| Crystal | Case | Method | Remark | Final-state component of the Al 2p3/2 CLS (referenced to the substrate line) [eV] |
|---|---|---|---|---|
| AlN(0001) with 3/4 ML of F (1 ML = one per top-layer Al atom) | surface Al atom (bonded to 3 N, and to C of the adsorbate; 1.7 Å below the adsorbate-free surface's top heavy atom; Al-N 1.90 to 1.91 Å, Al-adsorbate C 2.08 Å) beside intact adsorbed GaMe3, θ = 1.00 nm⁻² | r2SCAN ΔSCF on r2SCAN+rVV10 geometries | its lab check passed, but had no case like this; the slab has an unscreened polarization field; at best metastable, as a reacted form is lower; a bond of the surface opens | 0.04 |